Simulation summary

At the MACE-MPA-0 (machine-learned potential) level, CaNi4Sb2 [P4_2/mnm] shows an isotropic shear modulus μ (Hill approximation) of 37.60 GPa, a Young's modulus (Voigt–Reuss–Hill average) of 100.9 GPa, a stiffness matrix element C11 of 122.0 GPa, a stiffness matrix element C12 of 88.59 GPa, a stiffness matrix element C13 of 93.61 GPa and a stiffness matrix element C33 of 177.9 GPa. At the rVV10 level, W2STe3 [P-3m1] shows an isotropic shear modulus μ (Hill approximation) of 29.75 GPa, a Young's modulus (Voigt–Reuss–Hill average) of 72.96 GPa, a stiffness matrix element C11 of 142.6 GPa, a stiffness matrix element C12 of 28.54 GPa and a stiffness matrix element C13 of 13.78 GPa. At the PET-MAD-S 1.6 (machine-learned potential) level, ordered RaI0.5Br3.5 [P1] shows an isotropic shear modulus μ (Hill approximation) of 7.02 GPa, a Young's modulus (Voigt–Reuss–Hill average) of 18.01 GPa, a maximum zone-centre vibrational frequency of the computational cell of 202.6 cm^-1, a ν_VRH of 0.282, an isotropic aggregate VP of 2.116 km/s and a vt (polycrystal) of 1.167 km/s. At the MACE-MPA-0 (machine-learned potential) level, Co3Ni2O8 [C2/m] shows an isotropic shear modulus μ (Hill approximation) of 62.98 GPa, a Young's modulus (Voigt–Reuss–Hill average) of 166.1 GPa, a ν_VRH of 0.319, an isotropic aggregate VP of 6.502 km/s, a vt (polycrystal) of 3.353 km/s and a θD from elastic constants of 525.4 K. At the DFT-PBEsol level, K3LaF6 [C2/m] shows an isotropic shear modulus μ (Hill approximation) of 11.16 GPa, a Young's modulus (Voigt–Reuss–Hill average) of 29.61 GPa, a ν_VRH of 0.326, an isotropic aggregate VP of 3.781 km/s and a vt (polycrystal) of 1.921 km/s. According to AM05, TeSeO4 [C222_1] has an isotropic shear modulus μ (Hill approximation) of 16.92 GPa, a Young's modulus (Voigt–Reuss–Hill average) of 42.06 GPa, a maximum zone-centre vibrational frequency of the computational cell of 781.1 cm^-1, a ν_VRH of 0.243, an isotropic aggregate VP of 3.111 km/s and a vt (polycrystal) of 1.813 km/s. At the SevenNet-l3i5 (machine-learned potential) level, MgIn2Ga [I-4m2] shows an isotropic shear modulus μ (Hill approximation) of 2.05 GPa, a Young's modulus (Voigt–Reuss–Hill average) of 6.05 GPa, a ν_VRH of 0.474, an isotropic aggregate VP of 2.709 km/s, a vt (polycrystal) of 0.599 km/s and a θD from elastic constants of 71.17 K. According to MACE-MPA-0 (machine-learned potential), BaSrCo4P8 [P4/mmm] has an isotropic shear modulus μ (Hill approximation) of 21.77 GPa, a Young's modulus (Voigt–Reuss–Hill average) of 60.64 GPa, a maximum zone-centre vibrational frequency of the computational cell of 425.2 cm^-1, an energy of mixing ΔE_mix (reference states: BaCo2P4 and SrCo2P4, both in space group I4/mmm) of 7.622 meV per atom and a ν_VRH of 0.393. According to PET-OMat-S+D3(BJ) (machine-learned potential), Sn3GeS4Se4 [Pm] has an isotropic shear modulus μ (Hill approximation) of 17.15 GPa, a Young's modulus (Voigt–Reuss–Hill average) of 43.98 GPa and a ν_VRH of 0.282. According to PET-OMat-S (machine-learned potential), Fe2CoNi2 [R-3m] has an isotropic shear modulus μ (Hill approximation) of 58.07 GPa, a Young's modulus (Voigt–Reuss–Hill average) of 156.4 GPa, a stiffness matrix element C11 of 276.8 GPa, a stiffness matrix element C12 of 135.4 GPa, a stiffness matrix element C13 of 93.67 GPa and a stiffness matrix element C33 of 328.3 GPa. According to PET-OMat-S (machine-learned potential), Fe3NiB2 [Fmm2] has an isotropic shear modulus μ (Hill approximation) of 112.6 GPa, a Young's modulus (Voigt–Reuss–Hill average) of 289.2 GPa, a maximum zone-centre vibrational frequency of the computational cell of 523.3 cm^-1, a ν_VRH of 0.285, an isotropic aggregate VP of 7.001 km/s and a vt (polycrystal) of 3.842 km/s. At the rev-vdW-DF2 level, Se5S3 [P1] shows an isotropic shear modulus μ (Hill approximation) of 8.75 GPa, a Young's modulus (Voigt–Reuss–Hill average) of 21.95 GPa, a maximum zone-centre vibrational frequency of the computational cell of 386.6 cm^-1, an alloy formation energy referenced to the C2/c phases of selenium and sulfur of 25.01 meV per atom and a ν_VRH of 0.254. According to PET-OMat-S (machine-learned potential), Rh4NiPt3Ge4 [P-43m] has an isotropic shear modulus μ (Hill approximation) of 62.67 GPa, a Young's modulus (Voigt–Reuss–Hill average) of 168.3 GPa, a maximum zone-centre vibrational frequency of the computational cell of 261.9 cm^-1, an energy of mixing ΔE_mix (reference states: RhPtGe and RhNiGe, both in space group F-43m) of 6.004 meV per atom, a ν_VRH of 0.343 and an isotropic aggregate VP of 4.739 km/s. According to MACE-MPA-0 (machine-learned potential), Fe4Ir4Mn4AlGa3 [P-43m] has an isotropic shear modulus μ (Hill approximation) of 50.05 GPa, a Young's modulus (Voigt–Reuss–Hill average) of 137.1 GPa, a maximum zone-centre vibrational frequency of the computational cell of 320.9 cm^-1, an energy of mixing ΔE_mix (reference states: FeIrMnGa and FeIrMnAl, both in space group F-43m) of 1.214 meV per atom and a ν_VRH of 0.370. At the PET-OMat-S (machine-learned potential) level, Ca2Mg3Ga [R-3m] shows an isotropic shear modulus μ (Hill approximation) of 14.76 GPa, a Young's modulus (Voigt–Reuss–Hill average) of 38.17 GPa, a stiffness matrix element C11 of 55.78 GPa, a stiffness matrix element C12 of 27.78 GPa, a stiffness matrix element C13 of 14.43 GPa and a stiffness matrix element C33 of 53.26 GPa. At the PET-MAD-S 1.6 (machine-learned potential) level, Pd8AuIn2 [C2/m] shows an isotropic shear modulus μ (Hill approximation) of 43.04 GPa, a Young's modulus (Voigt–Reuss–Hill average) of 117.1 GPa, a ν_VRH of 0.361, an isotropic aggregate VP of 4.050 km/s, a vt (polycrystal) of 1.890 km/s and a θD from elastic constants of 251.4 K. At the EAM (force field) level, CoPtNi4 [Cmmm] shows an isotropic shear modulus μ (Hill approximation) of 71.98 GPa, a Young's modulus (Voigt–Reuss–Hill average) of 192.5 GPa, a ν_VRH of 0.337, an isotropic aggregate VP of 4.940 km/s, a vt (polycrystal) of 2.449 km/s and a θD from elastic constants of 365.0 K. At the vdW-DF-C09 level, W2S5O [I4/mmm] shows an isotropic shear modulus μ (Hill approximation) of 43.56 GPa, a Young's modulus (Voigt–Reuss–Hill average) of 116.5 GPa, a maximum zone-centre vibrational frequency of the computational cell of 655.8 cm^-1, a ν_VRH of 0.337, an isotropic aggregate VP of 5.990 km/s and a vt (polycrystal) of 2.969 km/s. According to PET-OMAD-S (machine-learned potential), BaMgPt2Al [I-4m2] has an isotropic shear modulus μ (Hill approximation) of 29.86 GPa, a Young's modulus (Voigt–Reuss–Hill average) of 79.72 GPa, a stiffness matrix element C11 of 115.9 GPa, a stiffness matrix element C12 of 56.38 GPa, a stiffness matrix element C13 of 64.68 GPa and a stiffness matrix element C33 of 122.8 GPa. According to PET-OMat-S (machine-learned potential), Pd3Ni [I4/mmm] has an isotropic shear modulus μ (Hill approximation) of 47.44 GPa, a Young's modulus (Voigt–Reuss–Hill average) of 129.4 GPa, a stiffness matrix element C11 of 184.3 GPa, a stiffness matrix element C12 of 149.5 GPa, a stiffness matrix element C13 of 139.2 GPa and a stiffness matrix element C33 of 195.9 GPa. At the DFT-PBEsol level, ordered Ta0.5Nb1.5Ru [Amm2] shows an isotropic shear modulus μ (Hill approximation) of 67.75 GPa, a Young's modulus (Voigt–Reuss–Hill average) of 185.6 GPa, a maximum zone-centre vibrational frequency of the computational cell of 251.8 cm^-1, an energy of mixing ΔE_mix (reference states: Ta2Ru and Nb2Ru, both in space group I4/mmm) of -1.724 meV per atom, a ν_VRH of 0.370 and an isotropic aggregate VP of 5.386 km/s. At the DFT-PBEsol level, CuIr3In8 [Pm-3m] (remark: doubtful) shows an isotropic shear modulus μ (Hill approximation) of 31.85 GPa, a Young's modulus (Voigt–Reuss–Hill average) of 86.86 GPa, a ν_VRH of 0.364, an isotropic aggregate VP of 3.796 km/s, a vt (polycrystal) of 1.757 km/s and a θD from elastic constants of 213.9 K. At the PET-MAD-S 1.6 (machine-learned potential) level, Cs2Ga3 [I4/mmm] shows an isotropic shear modulus μ (Hill approximation) of 18.48 GPa, a Young's modulus (Voigt–Reuss–Hill average) of 43.85 GPa, a stiffness matrix element C11 of 60.41 GPa, a stiffness matrix element C12 of 4.65 GPa, a stiffness matrix element C13 of 11.75 GPa and a stiffness matrix element C33 of 35.82 GPa. At the PET-OMAD-S (machine-learned potential) level, Ti3WRu2 [P4/mmm] shows an isotropic shear modulus μ (Hill approximation) of 76.99 GPa, a Young's modulus (Voigt–Reuss–Hill average) of 204.5 GPa, a stiffness matrix element C11 of 328.7 GPa, a stiffness matrix element C12 of 141.6 GPa, a stiffness matrix element C13 of 128.0 GPa and a stiffness matrix element C33 of 333.9 GPa.